Simulation summary

Task: estimate the HSE06 result for Sn2Ge9Si4 (space group C2221, no. 20).
Answer: calculated smallest direct gap 1.15 eV and calculated band gap with SOC 1.11 eV

Task: estimate the r2SCAN result for a neutral Y vacancy (VY) in Al5Co6Y7 (space group Pmc21, no. 26) (Y-rich chemical potentials).
Answer: defect formation enthalpy ΔHf 0.11 eV

Q: What does r2SCAN give for Ga3SiCN3 (space group Pm, no. 6)?
A: The K0 is 205 GPa.

Task: estimate the r²SCAN+U result for TiFeLi2O4 (space group Imma, no. 74).
Answer: net spin moment 0.00 μB per atom